Calculated properties

Within r²SCAN, an O atom (bonded to 1 Ga and 3 Zn; 2.94 Å from the defect) at interstitial H (charge -1; as H on metal; nearest metals Zn at 1.7 Å, Zn at 1.8 Å, Zn at 2.6 Å, Zn at 3.3 Å and Zn at 3.3 Å) in amorphous gallium-zinc oxide (1:5 Ga:Zn) (remark: such values missed their lab check; a learned potential made the glass; usually not the lowest form at this charge) is found to have a nuclear quadrupole coupling constant C_Q of ¹⁷O of -3.17 MHz and a ηQ of 0.17.